Simulation summary

With a photovoltaic cell's simulation (drift-diffusion, with HSE06's gap and AMSET on r²SCAN's bands), we obtain for Li2Mg4BiSbTe2 (Cm) (light: sun, lifetime: 1, gap: HSE06, bands: semilocal) a solar cell efficiency of 13.4 %, an open-circuit voltage (VOC) in sunlight of 0.80 V, a short-circuit responsivity under the solar spectrum of 217 mA/W and a FF (solar illumination) of 77 %.